First-principles data

[r2SCAN+rVV10] (001)-oriented GaRh5Y6 surface in Immm, 14.5 Å film: surface energy per unit area = 1.5 J m⁻²
[GGA-PBEsol] (10-10)-oriented InMg5 surface in R32, 9.5 Å film: surface energy per unit area = 0.8 J m⁻²
[PBEsol+SOC] (100)-oriented CoMnZn2 surface in I4/mmm, 3.6 Å film (remark: doubtful: it includes the strain energy of another functional's geometry): surface energy per unit area = 1.8 J m⁻²
[r2SCAN+SOC] (311)-oriented molybdenum dioxide surface in Fm-3m, 8.9 Å film (remark: doubtful: it includes the strain energy of another functional's geometry): surface energy per unit area = 2.2 J m⁻²